Relaxed structures from a DFT study of these cases:
- the reaction Li* + F* → Li vacancy + LiF(g) at a top Li atom (originally bonded to 5 F) on LiF(100)
- the reaction Li* + F* + 2 CH3CN(g) → Li vacancy + LiF(CH3CN)2(g) at a top Li atom (originally bonded to 5 F) on LiF(100)
- the etch reaction LiF(s) + 2 CH3CN(g) → LiF(CH3CN)2(g) of bulk LiF (Fm-3m)
- a top Li atom (originally bonded to 5 F) carrying 1 CH3CN on LiF(100)

They can include metastable forms and reference structures, such as a clean host or a free molecule. Learned potentials proposed many of the starting structures, and made any amorphous part.

A molecule (4 C, 1 F, 6 H, 1 Li and 2 N atoms), relaxed in r2SCAN+rVV10:
14
pbc="F F F"
Li -0.125 -0.628 -0.043
F -0.367 -2.25 -0.263
N 0.624 0.952 -1.081
C 1.057 1.825 -1.69
C 1.602 2.92 -2.457
H 2.189 2.533 -3.289
H 0.793 3.537 -2.847
H 2.242 3.533 -1.824
N -0.813 -0.066 1.952
C -1.118 -1.161 2.164
C -1.465 -2.548 2.332
H -2.535 -2.657 2.511
H -1.174 -3.007 1.374
H -0.909 -2.985 3.161
